When β-Si3N4(0001) with 6.0 OH per nm² and 6.0 NH per nm², after exchanging 6.0 OH per nm² for F (1.50 nm² cell) is calculated with r2SCAN+rVV10 (remark: the starting surface has a lower form), the valence band maximum of the slab's upper half relative to vacuum is -6.25 eV and the conduction band minimum of the slab's upper half relative to vacuum is -0.93 eV.

We ran r2SCAN+rVV10 on hydroxyl-terminated monoclinic-phase HfO2(-111) carrying 2.3 singly coordinated and 2.3 bridging OH groups per nm², after 3.1 OH groups per nm² were each replaced by one F (1.31 nm² cell) and found that its valence band maximum of the slab's upper half relative to vacuum is -7.55 eV and its conduction band minimum of the slab's upper half relative to vacuum is -2.67 eV.

We ran HSE06//r2SCAN+rVV10 on initially bare anatase TiO2(101), after replacing 3.4 O per nm² by S (1.16 nm² cell) and found that its valence band maximum of the slab's upper half relative to vacuum is -7.35 eV and its conduction band minimum of the slab's upper half relative to vacuum is -5.18 eV.

We ran HSE06//r2SCAN+rVV10 on AlN(10-10), with one OH on each top Al and one H on each top N, after adsorbing 8.6 HF per nm² (0.93 nm² cell) (remark: a rebuilt layer, which a real surface needn't reach; the starting surface has a lower form) and found that its valence band maximum of the slab's upper half relative to vacuum is -5.73 eV and its conduction band minimum of the slab's upper half relative to vacuum is -0.73 eV.

When a rearranged form of amorphous SiO2 with F (1.45 nm² cell) is calculated with r2SCAN+rVV10 (remark: one patch of a glass that a learned potential made), the valence band maximum of the slab's upper half relative to vacuum is -9.15 eV and the conduction band minimum of the slab's upper half relative to vacuum is -2.43 eV.

When amorphous InGaZnO4 with 0.9 oxygen atoms per nm² of its clean surface exchanged for chlorine at 2 Cl per O (1.16 nm² cell) is calculated with HSE06//r2SCAN+rVV10 (remark: one patch of a glass that a learned potential made), the valence band maximum of the slab's upper half relative to vacuum is -8.11 eV and the conduction band minimum of the slab's upper half relative to vacuum is -5.19 eV.

We ran HSE06//r2SCAN+rVV10 on Si0.5Ge0.5(100)-2×1 with one Cl per dimer atom, post-replacement of 4.9 Cl/nm² with F (1.23 nm² cell) (remark: a rebuilt layer, which a real surface needn't reach; one random arrangement of the alloy; r2SCAN+rVV10 missed its lab check on level shifts) and found that its valence band maximum of the slab's upper half relative to vacuum is -6.24 eV and its conduction band minimum of the slab's upper half relative to vacuum is -5.50 eV.

When rearranged, initially bare β-Ga2O3(010) with 5.1 O/nm² each replaced by 2 Br (1.37 nm² cell) is calculated with HSE06//r2SCAN+rVV10 (remark: a rebuilt layer, which a real surface needn't reach), the valence band maximum of the slab's upper half relative to vacuum is -7.87 eV and the conduction band minimum of the slab's upper half relative to vacuum is -4.01 eV.